First-principles data

r2SCAN-L run on AuInSb (F-43m) finished: density of electronic states g(E) within roughly 0.2 eV on either side of the Fermi level = 0.569 states/eV per atom, Fermi velocity averaged over the Fermi surface = 7.806 10⁵ m/s